[r2SCAN meta-GGA] intermetallic LiAg2Ga (space group Fm-3m): density ρ = 7.76 g/cm^3, ΔE vs. competing phases = -12 meV atom⁻¹, E_coh = 2.73 eV atom⁻¹, density of states at the Fermi level = 0.27 per eV per atom